First-principles data

2H-MoS2:Sn (P63/mmc, [Sn] = 7.7×10²⁰ cm⁻³, 4.17% of Mo sites), layered bulk, q = 0 dopants in a periodic supercell, cell fixed at the host r2SCAN+rVV10 lattice, dopant site mm2, spin-orbit coupling not included; r²SCAN on r²SCAN+rVV10 geometries (remark: not checked against measurements; another form is close in energy, and other methods may prefer it; its carriers are neither clearly free nor bound); shift on doping of the fourth-lowest level into which the conduction band edge splits (majority spin) -0.036 eV; spectral weight of the fourth-lowest level into which the conduction band edge splits (majority spin) 17 %; shift on doping of the fifth-lowest level into which the conduction band edge splits (majority spin) 0.025 eV; spectral weight of the fifth-lowest level into which the conduction band edge splits (majority spin) 10 %; shift on doping of the sixth-lowest level into which the conduction band edge splits (majority spin) 0.137 eV; spectral weight of the sixth-lowest level into which the conduction band edge splits (majority spin) 21 %